amorphous InZnO_x (In/Zn = 1/1), In atom (bonded to 5 O; 2.85 Å from the defect) at interstitial H (charge +1; as a hydroxyl; nearest metals In at 2.6 Å, In at 2.6 Å, In at 2.7 Å, In at 2.8 Å and In at 2.8 Å) by r2SCAN meta-GGA (remark: such values missed their lab check, which had only other elements; a learned potential made the glass; includes a lasting rearrangement of the glass) → quadrupole coupling C_Q of ¹¹⁵In -283 MHz, field-gradient asymmetry η 0.42